DFT results

Formula, Space group, System, Functional, Remark, Result
zinc-blende GaP, F-43m, "neutral Ga-on-P antisite, 32-atom cell", DFT-PBE, "doubtful: the moment doesn't fit the electron count, so bands are partly filled on this k-mesh", cell spin magnetic moment 0.887 Bohr magnetons; max. atomic spin moment m_s 0.140 Bohr magnetons
Hf₃ZrSe₅Te₃, "Pm, No. 6", "Cl on the Se site (Cl_Se) (site 2 of 5), sublattice concentration 1/10", DFT-PBE, -, calculated occupied-unoccupied gap 0.000 eV
PbCdSTe, "R3m, No. 160", -, RPBE, -, calculated E_g^dir 0.906 eV
zinc-blende CdTe, -, "Bi on the Te site (Bi_Te), sublattice concentration 1/16", PBE+D3, -, ΔE_sub 2.04 eV
rutile MgF2, P42/mnm, "(110) surface, 9.8 Å film", DFT-PBEsol, -, surface energy σ 0.68 J m-2
hafnium zirconium nitride HfZr₃N₄, "P1̄, No. 2", "neutral vacant N site (Va_N) (next to 1 Hf and 5 Zr), 32-atom supercell, referenced to the pure elements", DFT-PBEsol, -, defect formation energy 3.52 eV
WMoSe₂Te₂, "P3m1, No. 156", -, DFT-HSE06, "doubtful: the step to a band edge, which was taken from another method's bands, may not hold here", calculated widest gap in the density of states around E_F 0.974 eV; calculated occupied-unoccupied gap 0.974 eV
HfZrGeTiO₈, "P2, No. 3", -, DFT-PBE, -, formation energy per atom -2.87 eV/atom
AuBe5-type ZrNi₅, "F4̄3m, No. 216", "Nb on the Zr site (Nb_Zr), sublattice concentration 1/4", DFT-r2SCAN, doubtful, density of states N(E) averaged over approximately E_F ± 0.4 eV 0.868 states/eV per atom; spin polarization near the Fermi level -42.57 %; cell spin magnetic moment 5.386 Bohr magnetons
YSc2InN4, C2/m, -, PET-MAD-S 1.6+D3(BJ) (machine-learned potential), -, G_H 123.5 GPa; Young's modulus (Voigt–Reuss–Hill average) 301.1 GPa
W₆Mo intermetallic, "C2/m, No. 12", "(110) surface plane, t_film = 4.3 Å", r2SCAN+SOC, -, work function φ 4.64 eV
GaSe, -, sheet, HSE06@PBE, -, calculated widest gap in the density of states around E_F 2.812 eV; calculated occupied-unoccupied gap 2.812 eV
NbMoSSe₃, "P3m1, No. 156", "neutral vacant S site (Va_S), 24-atom supercell, referenced to the pure elements", PBE+D3(BJ), -, defect formation energy 3.73 eV
Ba₂H₃NO₆, "P6̄2m, No. 189", "K on the Ba site (K_Ba), sublattice concentration 1/4", DFT-PBEsol, -, a 6.871 Å; cell parameter along the c axis 3.759 Å; average of the 15 shortest interatomic distances from the doping site 2.915 Å; lattice volume change on a per-atom basis -0.566 %
PtZnO2, P4/nmm, "sheet, 2 layers", rev-vdW-DF2, -, E_vac − E_CBM 5.21 eV
potassium tin arsenide KSnAs, "P6₃mc, No. 186", "(101̄0) surface plane, t_film = 3.6 Å", rev-vdW-DF2, -, surface energy σ 0.47 J m-2